- Al substituting for Ru at the Σ5 (310)[001] symmetric tilt grain boundary in CsCl-type RuAl, substituting for Ru 2.5 Å from the boundary plane, one antisite atom per 0.84 nm²: r²SCAN (remark: not checked against measurements) bulk-to-segregation-site energy difference for the solute, substitutional in bulk RuAl as reference (negative = exothermic segregation) 0.57 eV